DFT results

Within r2SCAN with HSE06 band edges, Be_{Zr} in ferroelectric orthorhombic zirconium(IV) oxide is found to have a ZPL energy for electron capture by the 0 charge state of 3.57 eV, a relaxation energy for electron capture in charge state 0 of 3.39 eV, an average phonon energy for electron capture in charge state 0 of 26 meV, a lower-bound Huang-Rhys factor for capture of an electron by the defect with charge 0 of 130.7 and a classical energy barrier to non-radiative electron capture by the defect in charge state 0 of 0.00 eV.
A Zn atom (bonded to 4 O; 3.91 Å from the defect) at an O vacancy holding two H (charge +2; as one H on metal and a hydroxyl; the missing O was bonded to 4 Zn; nearest metals Zn at 2.1 Å, Zn at 2.2 Å, Zn at 2.3 Å, Zn at 2.8 Å and Zn at 3.7 Å) in amorphous Ga-Zn oxide (Ga:Zn = 1:5) was studied in LAK on r2SCAN geometries (remark: such values missed their lab check; a learned potential made the glass), where its ⁶⁷Zn NQCC (C_Q) equals 20.8 MHz.